OFR2 run on orthorhombic intermetallic Hf2ZrIn3 (Cmmm) finished: near-Fermi-level density of states (DOS, window half-width ≈ 0.2 eV) = 0.591 states/eV per atom
GGA-PBEsol run on NiPt3 (Pm-3m), on the lattice of TaPt3 finished: near-Fermi-level density of states (DOS, window half-width ≈ 0.2 eV) = 1.773 states/eV per atom, mean Fermi speed = 2.708 10⁵ m/s, largest local spin magnetic moment μ_spin = 0.829 Bohr magnetons
r²SCAN+D4 run on monoclinic Al2B2SbAs3 (Cm) finished: near-Fermi-level density of states (DOS, window half-width ≈ 0.2 eV) = 0.056 states/eV per atom
AM05 run on orthorhombic intermetallic NbCo2 (Immm) finished: near-Fermi-level density of states (DOS, window half-width ≈ 0.2 eV) = 1.370 states/eV per atom, mean Fermi speed = 2.396 10⁵ m/s, spin polarisation in the vicinity of the Fermi level = -40.24 %, largest local spin magnetic moment μ_spin = 0.803 Bohr magnetons